{"compound": "H interstitial near the o-Hf0.5Zr0.5O2(100)/a-Al2O3 interface", "system": "2.1 Å from interface 2 in a-Al2O3, bonded to 1 O for q = +1 and to 1 Al for q = -1", "method": "HSE06", "remark": "one site in one model; one charge is only metastable; this method missed its lab check", "(+1/0) charge transition level above the VBM of orthorhombic Hf0.5Zr0.5O2 [eV]": 5.74, "ε(+1/0) below the CBM of orthorhombic Hf0.5Zr0.5O2 [eV]": -0.17, "E_t − E_v (+1/0), a-Al2O3 [eV]": 5.34, "depth of the (+1/0) defect level below the conduction band edge of amorphous Al2O3 [eV]": 0.10}